PdGa/BP (001) interface by r2SCAN with HSE06 band edges (remark: this method failed its lab check) => electron injection barrier 1.25 eV, hole injection barrier 0.69 eV
Ba (110) in contact with Si-terminated CoSi (111) (FeSi structure) by r2SCAN+rVV10 (remark: this method failed its lab check) => interfacial work of separation 2.48 J/m2, min(W_sep, 2γ_metal) 0.80 J/m2, angle of contact 0 degrees
Ti3W on amorphous Al2O3 by r2SCAN (remark: a learned potential made the glass; this method failed a lab check: effective work function on HfO₂) => effective gate work function φm,eff 3.694 eV
tetragonal NbAs (103) on 4H-CdBr2 (0001) [4H polytype] by r2SCAN+rVV10 (remark: this method failed a lab check: work of separation) => interfacial work of separation 0.25 J/m2
Ga (010) in contact with TaB (101) (CrB structure) by r2SCAN+rVV10 => interfacial work of separation 2.93 J/m2, min(W_sep, 2γ_metal) 2.64 J/m2, angle of contact 0 degrees, separation between the metal and substrate slabs 1.46 Å
amorphous SiO2/largely crystalline HfO2 with an oxide layer of 50% Ca and 50% Ta by r2SCAN with HSE06's opening (remark: a learned potential made the glass) => calculated band gap Eg of the slab 4.773 eV
Ir (100)/single-layer WS2 junction by r2SCAN+rVV10 with HSE06 band edges (remark: this method failed a lab check: a barrier's change between two contacts, against spectra) => electron injection barrier 0.935 eV, hole injection barrier 1.132 eV
P4/mmm TiAlN2(001) [rock salt (100)] on Pnma PtSi(100) by r2SCAN+rVV10 => interfacial work of separation 2.66 J/m2, minimum interfacial distance 1.88 Å, contact potential difference (CPD) -3.43 eV